Task: estimate the r2SCAN+rVV10 with HSE06 band edges result for a film of SrMg (100) on Ba2SnO4 (001) (remark: this method failed a lab check: a barrier's change between two metals on one substrate).
Answer: electron barrier 0.176 eV and hole barrier 4.25 eV

Task: estimate the r2SCAN+rVV10 result for an Al (100)/FeAl3Si2 (001) stack.
Answer: work of separation 2.09 J/m², shortest distance across 2.44 Å and contact potential -0.316 eV

Q: What does r2SCAN+rVV10 give for a MoO3 (100)/TiO2 (112) [I4_1/amd] stack?
A: The work of separation is 0.523 J/m², the shortest distance across is 2.35 Å and the interface dipole is -1.07 eV.

Q: What does r2SCAN+rVV10 with HSE06 band edges give for the ThOSe (001)/Ge (100) heterojunction?
A: The valence offset (film less substrate) is -1.20 eV and the conduction offset (film less substrate) is -0.562 eV.

Task: estimate the r2SCAN+rVV10 result for a MgGeAs2 (100)/V2Se9 (110) stack.
Answer: work of separation 0.748 J/m², shortest distance across 2.40 Å and interface dipole -0.269 eV

Task: estimate the r2SCAN+rVV10 result for P63/mmc Ta2GaC(0001) on P63/mmc BN(0001) (remark: this method failed a lab check: work of separation).
Answer: work of separation 0.740 J/m²

Task: estimate the r2SCAN with HSE06 band edges result for Cu3W/amorphous SiO2 (remark: a learned potential made the glass; doubtful).
Answer: hole barrier 5.33 eV

Task: estimate the r2SCAN+rVV10 result for the Ru (0001)/ML Bi2Te3 contact (remark: the sheet didn't stay whole).
Answer: unrelaxed work of separation 2.43 J/m², spacing 2.29 Å, work function of the contact 5.21 eV and change of vacuum level on adding the sheet -0.639 eV

Q: What does r2SCAN+rVV10 with HSE06 band edges give for the RbLuSe2 (0001)/rhombohedral Al2O3 (0001) heterojunction?
A: The valence offset (film less substrate) is 4.64 eV and the conduction offset (film less substrate) is -0.905 eV.

Q: What does r2SCAN+rVV10 give for a NbAs (101)/Zn2SnO4 (010) [spinel (110)] stack (remark: this method failed a lab check: work of separation)?
A: The work of separation is 2.58 J/m².

Task: estimate the r²SCAN result for Sc3ReO in C2/m.
Answer: computed band gap 0.00 eV

Task: estimate the r2SCAN+rVV10 result for a NbGe2 (0001)/CuPN2 (100) stack.
Answer: shortest distance across 1.90 Å and interface dipole -0.805 eV

Task: estimate the r2SCAN+rVV10 with HSE06 band edges result for Cmcm YBO3(100) on P63/mmc WSe2(0001).
Answer: valence offset (film less substrate) -1.79 eV and conduction offset (film less substrate) 3.91 eV

Q: What does r2SCAN+rVV10 give for a CaHCl (001)/GaAs (100) stack, lattice match 2?
A: The work of separation is 0.513 J/m², the shortest distance across is 2.76 Å and the interface dipole is -0.334 eV.

Q: What does r2SCAN+rVV10 give for a Pd7Se2 (100)/monoclinic MoO2 (010) stack?
A: The work of separation is 1.02 J/m², the shortest distance across is 2.05 Å and the contact potential is -0.979 eV.

Q: What does r2SCAN+rVV10 with HSE06 band edges give for a film of TiSi2 (001) [Fddd] on CaMg2As2 (10-11) (remark: this method failed a lab check: a barrier's change between two metals on one substrate)?
A: The electron barrier is 0.785 eV and the hole barrier is 1.06 eV.

Q: What does r2SCAN+rVV10 with HSE06 band edges give for Pnma BaI2(100) on I41/a SrMoO4(001)?
A: The valence offset (film less substrate) is 2.50 eV and the conduction offset (film less substrate) is 1.21 eV.

Task: estimate the r2SCAN+rVV10 with HSE06 band edges result for Pnma SnS(100) on Pm-3m SrTiO3(110).
Answer: valence offset (film less substrate) 2.57 eV and conduction offset (film less substrate) 0.463 eV

Q: What does r2SCAN+rVV10 give for Pt3Sn(111) on TiN(110) (rock salt structure)?
A: The spacing is 2.24 Å.

Q: What does r2SCAN+rVV10 with HSE06 band edges give for 1L-PtSTe/1L-PdS2?
A: The electron barrier from the lower sheet into the upper is 0.201 eV.

Task: estimate the r2SCAN+rVV10 result for a RuAl (100)/Y2O3 (110) stack, lattice match 2.
Answer: shortest distance across 2.05 Å and interface dipole 2.05 eV

Q: What does r2SCAN+rVV10 give for a Ni3C (01-12)/TeO2 (101) stack?
A: The shortest distance across is 1.86 Å and the interface dipole is -0.433 eV.

Task: estimate the r2SCAN+rVV10 result for a Pt (111)/ScAlO3 (100) stack (remark: this method failed a lab check: work of separation).
Answer: work of separation 1.71 J/m²

Task: estimate the r²SCAN result for Y2GaGe6 in C2/m, no. 12 (ISPIN = 1).
Answer: density 6.19 g/cm³, cohesive energy 4.22 eV/atom and states at Fermi level 0.278 per eV per atom